DFT results

| formula | case | theory | remark | lg(k_des/s⁻¹), molecular desorption, T = 150 °C |
|---|---|---|---|---|
| amorphous SiO2 with 4.1 OH/nm² | bis(2,4-dimethylpentadienyl)ruthenium adsorbed on a full inhibitor layer of (dimethylamino)trimethylsilane (bound by SiMe3(NMe2) + H* → SiC3H9* + C2H7N; 2.8 per nm²), 1.45 nm² cell | transition-state theory on HSE06-D3(BJ)//r²SCAN+rVV10 | not checked against measurements; one patch of a glass that a learned potential made; the slab has a lower form; with estimated vibrations | 12.6 |